rhombohedral ordered MgSe0.5Te0.5 (R3m), (11-20) slab, d_slab = 19.7 Å / revTPSS / ionization potential 5.76 eV
tetragonal BeZnSn2As4 (I-4), (100) slab, d_slab = 14.3 Å / r2SCAN / ionization potential 5.07 eV
tetragonal KHI2 (I4/mcm), (100) slab, d_slab = 3.9 Å / LDA / ionization potential 6.27 eV
orthorhombic ordered Rb0.5Li0.5Br (Immm), (100) slab, d_slab = 4.3 Å / HSE06 / ionization potential 7.00 eV